According to RPBE on rescaled r2SCAN geometries, O trapped at a vacancy of B in TaB2 (P6/mmm) (O next to 1 B) (remark: not checked against measurements; the real crystal is probably full of vacancies, unlike this ideal one) has an interstitial O–vacancy binding energy without zero-point correction (positive = attractive) of 0.57 eV and an Eb(O–vacancy) for interstitial O (positive = bound, incl. r²SCAN ZPE) of 0.60 eV.